We ran HSE06 on tetragonal Co2Ni (001) (space group I4_1/amd) (20.7 Å thick film) (remark: doubtful: the run may have ended in a false, metastable or unconverged electronic or spin state) and found that its electron work function is 4.22 eV.
We ran r2SCAN+SOC on hexagonal La3Pt2CuIn3 (10-10) (space group P-62m) (13.3 Å thick film) and found that its electron work function is 2.77 eV.
We ran vdW-DF3-opt1 on tetragonal Sc3HfCu2 (110) (space group P4/mmm) (9.0 Å thick film) and found that its electron work function is 3.60 eV.
When rhombohedral Mo6Ni7 (10-11) (space group R-3m) (8.0 Å thick film) is calculated with r²SCAN, the electron work function is 4.45 eV.